Calculations on cubic strontium lanthanum niobium oxide Sr2LaNbO6 [Fm-3m] with r2SCAN meta-GGA yield a cell volume per atom of 15.9 Å3/atom.
With r2SCAN meta-GGA, we obtain for orthorhombic V-Zn compound V5Zn [Cmmm] a cell volume per atom of 13.3 Å3/atom.